Calculated properties

1. monoclinic B₃InP₂Sb₂ (C2): r²SCAN ⟨dNN⟩ (B site, 4-fold coordination) 2.191 Å